rev-vdW-DF2 run on O3 on the clean Ti-terminated TiN(111) surface, coverage 1.08 per nm², reacted: split into 3 × O (on Ti), 2 O-O bonds opened finished: shortest O(adsorbate)-Ti(surface) bond length = 1.93 Å